At the r²SCAN level, C on O's site with added F near the interface of amorphous Al2O3 on amorphous InGaZnO4 (1.2 Å into the amorphous InGaZnO4 from interface 1) (remark: one site in one model; includes a wider rearrangement of the stack; an unsure charge correction; its depth differs with its charge; not checked against measurements) shows a F binding energy relative to interstitial F 6.3 Å into a-InGaZnO4, positive if bound, EF at the VBM of a-InGaZnO4 of 1.11 eV, an Eb(F) referenced to F interstitial 6.3 Å inside a-InGaZnO4, bound > 0, EF = midgap of a-InGaZnO4 of 1.11 eV and an energy to release F to an interstitial site 6.3 Å into amorphous InGaZnO4, Fermi level at the CBM of amorphous InGaZnO4 of 1.11 eV.